Task: estimate the HSE06 on r2SCAN geometries result for an O atom (bonded to 3 In; 3.95 Å from the defect) at interstitial H (charge +1; as a hydroxyl; nearest metals Zn at 2.5 Å, In at 2.7 Å, Ga at 3.2 Å, Ga at 3.4 Å and Zn at 3.5 Å) in a-InGaZnO4 (low density, 5.24 g/cc) (remark: such values missed their lab check; a learned potential made the glass).
Answer: quadrupole coupling C_Q of ¹⁷O 4.96 MHz